Computed values

compound & system & method & remark & log10 of an upper bound on the rate constant in s⁻¹ (300 °C, in 100 Pa of N2) \\
\hline
the gas-phase reaction Cu(P(CH3)3)(acac) → Cu(acac) + P(CH3)3 & acac: acetylacetonate & a collision-limit estimate on ωB97M(2)//PBE0-D3(BJ) with Lindemann falloff & not checked against measurements & 0.6 \\
gas-phase reaction Ir(CH2CHCH2)(CO)3 → Ir(CH2CHCH2)(CO)2 + CO & - & a collision-limit estimate on r2SCAN-D4//PBE0-D3(BJ) with Lindemann falloff & not checked against measurements & 6.1 \\
gas-phase reaction WCl4 → WCl3 + Cl & - & a collision-limit estimate on ωB97M-V//PBE0-D3(BJ) with Lindemann falloff & not checked against measurements & -16.7 \\
the gas-phase reaction AlH(N(CH3)2)2 → AlH(N(CH3)2) + N(CH3)2 & - & a collision-limit estimate on ωB97M(2)//PBE0-D3(BJ) with Lindemann falloff & not checked against measurements & -15.5 \\